DFT results

PET-OMat-S (machine-learned potential) run on KRbCrH5 (Pmmm) (remark: not the ground state) finished: vt (polycrystal) = 2.354 km/s, Debye characteristic temperature from elastic data = 300.3 K
GGA-PBEsol run on CoLi7 (I4/mmm) finished: vt (polycrystal) = 2.444 km/s, Debye characteristic temperature from elastic data = 319.6 K
r2SCAN+D3(BJ) run on K3O4Sr2Tl (Cm) finished: vt (polycrystal) = 1.776 km/s, Debye characteristic temperature from elastic data = 214.3 K
MACE-MPA-0 (machine-learned potential) run on BiSb3O8 (C2) finished: vt (polycrystal) = 2.737 km/s, Debye characteristic temperature from elastic data = 375.9 K